4H-SiC in P6$_{3}$mc, hexagonal, Sc-C pair ($\mathrm{Sc_{Si}}$–$\mathrm{C_{i}}$), 4H polytype, charge 0, spin 1/2, on the quasi-cubic site of Si, about Cs symmetry, nucleus: C with 1 C at 1.29 Å, 2 Si at 1.86 Å and 1 Sc at 2.34 Å, with the most spin by DFT-HSE06 → smallest-magnitude principal value of the ¹³C hyperfine tensor 14.0 MHz, principal ¹³C hyperfine coupling constant of intermediate magnitude 14.3 MHz, largest-magnitude principal component of the carbon-13 HFC tensor 106 MHz, core contribution to A$_{iso}$(¹³C) -33.9 MHz
CH$_{2}$CHN(CH$_{2}$)CH$_{2}$ on the Al-terminated (10-11) surface of Ni$_{2}$Al$_{3}$ by rev-vdW-DF2 → net charge of the adsorbed species by Bader analysis -1.53 e, adsorbate-induced work function change, one adsorbate per 1.21 nm² -0.33 eV, highest harmonic wavenumber of the adsorbate 3062 cm⁻¹
α-Al$_{2}$O$_{3}$ in R-3c, rhombohedral, substitutional As impurity at the Al site, spin-polarized, total moment 0 μB at charge state +2 and 1 μB at charge state +1 by DFT-r2SCAN (remark: one charge is never the lowest (negative U); this method missed its lab check) → ε(2+/+) − E$_{v}$ 3.04 eV, E$_{c}$ − ε(2+/+) 4.11 eV
amorphous In-Ga-Zn oxide (In:Ga:Zn = 2:1:3), O atom (of a hydroxyl; neighbours Zn at 2.05 Å (which has 4 O), In at 2.20 Å (6 O), In at 2.50 Å (6 O); H at 0.970 Å; 0.97 Å from the defect) at interstitial H (charge +1; as a hydroxyl; nearest metals Zn at 2.4 Å, In at 2.5 Å, Zn at 2.7 Å, In at 2.7 Å and Ga at 3.0 Å) by LAK ΔSCF on r2SCAN geometries (remark: a learned potential made the glass; includes a lasting rearrangement of the glass; without the cell's charged background, about 0.2 eV higher per unit of positive charge) → E$_{B}$(O 1s) − ⟨E$_{B}$(O 1s, defect-free film)⟩ 1.65 eV
Rh(111) clean surface, reaction Cl* + SiMe3* → SiMe3Cl (ligand's removal by a reducing agent's fragment; following SiMe3Cl → SiMe3* + Cl*; the grafted Si is bonded to one Rh of the surface), periodic surface cell, 0.99 nm² by transition-state theory on r2SCAN+rVV10 (remark: not checked against measurements; r2SCAN+rVV10's magnetism here may be an artefact; the products lie above the transition state) → log10 of the rate constant in s⁻¹ at 100 °C -10.9, log10 of the rate constant in s⁻¹ at 200 °C -5.8, log10 of the rate constant in s⁻¹ at 300 °C -2.6, log10 of the rate constant in s⁻¹ at 400 °C -0.3
cubic RhAl in Pm-3m, cubic, vacancy-assisted Ru migration, Rh-site substitutional–vacancy pair, vacancy also on the Rh site by PBEsol on r2SCAN geometries (remark: not checked against measurements; activation energies built on it missed their lab check) → migration barrier in all three dimensions 4.04 eV, energy of the highest solute–vacancy exchange transition state above the lowest-energy solute–vacancy pair 4.04 eV
hafnon (HfSiO$_{4}$), B-P pair ($\mathrm{B_{Si}}$–$\mathrm{P_{Si}}$), charge 0, Cs symmetry, atom: the defect's P, with 4 O as neighbours by DFT-r2SCAN → highest local vibrational mode (LVM) frequency with only this atom allowed to move 811 cm⁻¹, ν̃_E (intermediate-stiffness axis, all other atoms fixed) 707 cm⁻¹, lowest principal Einstein frequency of the atom with the rest of the lattice held fixed 706 cm⁻¹
oxidation of the In–P bond in the InP cluster model In(OH)$_{2}$(H$_{2}$O)-PH$_{2}$ by H$_{2}$O$_{2}$ in aqueous solution, 4 further explicit waters, etchant at 1 mol/L, a second alternative to the lowest path found, multistep oxidation by LC-ωPBE-D3(BJ)/SMD//B3LYP-D4 (remark: this method missed its lab check; the metal has fewer neighbors than in many solids, so may react far more easily than its film; the metal may hold too few waters; ωB97M-V's barriers on metals are below measured ones) → maximum Gibbs energy rise from the reactants or any minimum to a later transition state at 25 °C 164.7 kJ mol⁻¹